Calculated properties

RPA@PBEsol gives CuAuNiCoN (Pmmm) (remark: doubtful: it includes the strain energy of another functional's geometry) a mixing enthalpy with respect to P4/mmm Ni2AuCuN and P4/mmm Co2AuCuN of -4.581 meV per atom.